Task: estimate the rev-vdW-DF2 result for solid Cu(C7H10)(tfac) (C7H10 has SMILES C=C(C)C#CCC) (molecular crystal, space group P-1, 2 formula units per primitive cell) (remark: this method missed its lab check on differences between like compounds; melting and decomposition are ignored; this method overstates metal-organics' vapor pressures, on average over tenfold; this functional's sublimation energies depend on the pseudopotentials).
Answer: log₁₀(P_sat/Pa) at 25 °C -1.8, log₁₀(P_sat/Pa) at 50 °C -0.2, log₁₀(P_sat/Pa) at 100 °C 2.2, log₁₀(P_sat/Pa) at 150 °C 4.1 and T_sub(P_vap = 1 Torr) 371 K